Computed values

1. Co15Ti2Y2(10-11) slab in #166: DFT (r2SCAN) adsorption energy E_ads of F at the r2SCAN level -1.972 eV
2. VPt8 in I4/mmm, (211) surface: DFT (r2SCAN) surface energy γ 2.10 J m-2
3. InPdGd(110) slab in #62: DFT (r2SCAN) surface energy γ 1.12 J m-2
4. Ga3NiGdGe(103) slab in #107: DFT (r2SCAN) surface energy γ 1.26 J m-2
5. Rh3NbTa2(100) slab in #51: RPA, on RPBE's structures CO adsorption energy (RPA) -1.92 eV
6. GaTi3N(100) slab in #221: DFT (r2SCAN) (remark: on the TiGa side of (100), with the saddle 0.33 eV below the gas) energy barrier for dissociating gaseous H2O on the surface (r²SCAN) 0.00 eV
7. ordered Cd0.8Zn0.2S in #160, substitutional sodium on the cadmium site (Na_Cd): r2SCAN, against HSE06's band edges acceptor level above the VBM 0.37 eV, depth of the deepest CTL from the closest band edge 0.37 eV, photon energy ħω_max at the maximum of the defect emission band 1.59 eV, classical capture barrier 2.64 eV
8. Al31ZnV64C32 in #187: DFT (r2SCAN) volumetric mass density 4.99 g/cm3, signed distance to the hull of all other phases (positive above) 0 meV per atom, cohesive energy 5.71 eV per atom, density of states at the Fermi energy 0.57 per eV per atom